Simulation summary

[r2SCAN+rVV10] a single Nb adatom on monolayer WSe2 (remark: the adatom is metastable, as it's lower once it enters or rearranges the surface; the program warned about an electronic state): nearest-neighbour distance to Se at the preferred adsorption site = 2.54 Å, adsorption height at the most stable site, measured from the clean surface's topmost atom = 1.59 Å, Bader charge in the ground-state adsorption site = 0.77 e, abs(μ_spin) on the adatom (Hirshfeld, lowest site) = 3.13 Bohr magnetons
[binary-encounter-Bethe (BEB) theory on G0W0 levels//ωB97X-D3(BJ)] gaseous TiCpBr, name: bromo(cyclopentadienyl)titanium (remark: not checked against measurements): total EI cross section (50 eV) = 19.6 Å², total EI cross section (70 eV) = 20.3 Å², total EI cross section (100 eV) = 19.5 Å², total EI cross section (200 eV) = 15.2 Å², total EI cross section (500 eV) = 8.85 Å², total EI cross section (1000 eV) = 5.35 Å²
[r2SCAN+rVV10] NH₂/NH-terminated amorphous Si₃N₄ (4.3 NH₂/nm², 4.3 NH/nm²), band of the bend of NH bonded to Hf and two Si (the higher in wavenumber of 2 such; one mode per cell) at the reacting site after the step N-H* + Hf(NMe2)4 → N-Hf(NMe2)3* + HNMe2, simulation cell of 1.2 nm² (remark: such values missed their lab check in r2SCAN+rVV10; one small patch, and a learned potential made the glass; the product may have lower forms): harmonic frequency = 1182 cm^-1, ω_harm (D in place of H) = 915 cm^-1
[rev-vdW-DF2] one Ca atom on a free-standing trigonal-prismatic (1H) NbS₂ monolayer missing one S atom from its upper face, adsorbed from below (remark: the same calculation in r2SCAN+rVV10 missed its lab check): vertical displacement from the sheet midplane, upward positive = -3.05 Å
[RPBE//r2SCAN+rVV10] fluorinated anatase TiO2(101), with 5.2 terminal F and 5.2 bridging F per nm², after replacing 1.7 O per nm² by 2 F each, removal of one surface atom as TiF4(g), 1.16 nm² cell (remark: not checked against measurements; a rebuilt layer, which a real surface needn't reach; an upper bound): ΔE_removal at the most favorable site found, with any ligands drawn from the surface = 0.03 eV
[DFT (r2SCAN)] wurtzite BeO [P6₃mc, #186], v(Be), spin-polarized, total moment 2 μB at charge state 0 and 1 μB at charge state -1 (remark: such values missed their lab check): Franck–Condon shift dFC in charge state 0, from the geometry of charge state -1 = 0.61 eV, Huang–Rhys factor in charge state 0, starting from the geometry of charge state -1 = 5.4, effective vibrational energy ħΩ of the charge 0 state along the 0/-1 configuration coordinate = 90 meV, Franck–Condon shift dFC in charge state -1, from the geometry of charge state 0 = 0.66 eV, Huang–Rhys factor in charge state -1, starting from the geometry of charge state 0 = 5.7, effective vibrational energy ħΩ of the charge -1 state along the 0/-1 configuration coordinate = 98 meV
[PBEsol on r2SCAN geometries] Be on Ni's site in amorphous Ni55W45, mean over sites (remark: not checked against measurements; a learned potential made the glass): substitutional defect formation energy (bulk Be and bulk Ni reservoirs) = -0.22 eV
[optB86b-vdW on r2SCAN geometries] AlRu [Pm3̄m, #221], titanium diffusion by exchange with a vacancy, starting pair Ti_Ru–V_Ru, lowest pair with Ti at Al's site, elemental or spontaneous-vacancy rich limits, no competing compounds (remark: the same calculation in r2SCAN missed its lab check; an upper bound; diffusion in real samples may be far faster): Q with thermal equilibrium vacancies (Ru-rich limit) = 3.63 eV, Q with thermal equilibrium vacancies (Al-rich limit) = 2.37 eV
[DD-PBE0 on HSE06 geometries] monoclinic HfO2 [P21/c], Mg on Hf's site next to Ta on Hf's site, charge -2, spin 1/2, about C1 symmetry, nucleus: Mg with 6 O at 2.04 to 2.26 Å, part of the defect, 3.15 Å from the atom with the most spin: ²⁵Mg NQCC = 3.13 MHz, spin-up minus spin-down electron count in the atom's Voronoi cell = 0.001 electrons
[DFT (r2SCAN)] NV [P6̄m2, #187], tin diffusion by exchange with a vacancy, N-site species + V_N pair, chemical-potential range cut off by elemental precipitation or spontaneous vacancies, stability against other compounds not imposed (remark: this method missed its lab check; a structure wasn't relaxed in its final electronic state; an upper bound; diffusion in real samples may be far faster): Q with thermal equilibrium vacancies (V-rich limit) = 4.10 eV, Q with thermal equilibrium vacancies (N-rich limit) = 6.81 eV
[RPBE] Sb adatom on Ta(100) (remark: not checked against measurements): Ead, free-atom reference (negative for exothermic adsorption) = -4.885 eV
[rev-vdW-DF2] AlCl₃ adsorbed on (110)-oriented, Al/Ir-terminated IrAl after prior adsorption of 2.9 PF₃ per nm², A = 1.02 nm² (remark: this method missed its lab check on clean surfaces): Ead (negative = bound) = -2.06 eV, change in adsorbate binding energy from the clean surface (positive = weakened, negative = strengthened) = 0.02 eV
[RPBE//r2SCAN+rVV10] clean NiO(100) slab, etch step COF2(g) → COF (on 1 Ni and 1 O) + F (on 2 Ni), with the surface's Ni-O parted (COF2 breaking its C-F bond), cell area 1.38 nm² (remark: not checked against measurements; no Hubbard U): reaction energy relative to the separated reactants = -0.08 eV
[DFT (r2SCAN)] fcc Rh Σ3(111)[11̄0] symmetric tilt GB (coherent twin) with Ag solute, substitutional at Rh site, 3.2 solute atoms/nm²: shortest Ag–Rh interatomic distance = 2.70 Å, Bader partial charge on the Ag solute = 0.06 e, expansion normal to the boundary relative to the clean boundary = 0.06 Å
[RPBE on r2SCAN+rVV10 geometries] polar orthorhombic Hf₀.₅Zr₀.₅O₂(111) thin film (space group Pca2_1) with iridium (111) top and bottom electrodes shorted together, 6 cation planes thick, ordered alloy, fcc Ir strained to fit the film, abrupt single-domain model, polarization counted from cubic fluorite, with 1/2 O added for each outermost cation at its top interface, polarized away from the top interface (remark: the same calculation in HSE06 missed its lab check): electron barrier height for polarization directed away from the interface = 2.59 eV, electron barrier height for polarization directed toward the interface = 2.07 eV, hole barrier height for polarization directed away from the interface = 1.51 eV, hole barrier height for polarization directed toward the interface = 2.04 eV
[harmonic transition-state theory on optB88-vdW//rev-vdW-DF2] reaction SiH₃Cl* → SiH₂Cl* + H* on Si-terminated CoSi₂(111) precovered with 3.4 (EtCp) per nm², A = 1.49 nm² (remark: the same calculation in rev-vdW-DF2 missed its lab check on clean surfaces' barriers; the layer has a lower arrangement that the search missed; DFT didn't follow the whole path): log10 of the rate constant of the forward reaction in s⁻¹ at 200 °C = -4.4, log10 of the rate constant of the forward reaction in s⁻¹ at 300 °C = -1.7, log10 of the rate constant of the forward reaction in s⁻¹ at 400 °C = 0.2, log10 of the reactive sticking coefficient at 300 °C, neglecting site blocking by the layer = -13.6